Calculated properties

1. monoclinic gallium oxide, Ga vacancy (V_Ga), charge +1, spin 1, on the Ga site with 4 O at a mean 1.84 Å, about C1 symmetry, nucleus: Ga with 6 O at 1.91 to 2.17 Å, 4.48 Å from the atom with the most spin: r²SCAN on HSE06 geometries (remark: a lower, rearranged state exists; the state is in doubt) ⁶⁹Ga quadrupolar coupling constant CQ 24.0 MHz, net spin within the atom's Voronoi cell -0.001 electrons
2. gallium nitride, Ga-on-N antisite (Ga_N), charge +3, spin 1/2, about Cs symmetry, nucleus: Ga with 3 N at 1.85 to 1.99 Å and 1 Ga at 2.39 Å, 2.39 Å from the atom with the most spin, mean of 2 alike: r²SCAN on HSE06 geometries (remark: this charge is never the stable one) ⁶⁹Ga quadrupolar coupling constant CQ 72.1 MHz, net spin within the atom's Voronoi cell 0.059 electrons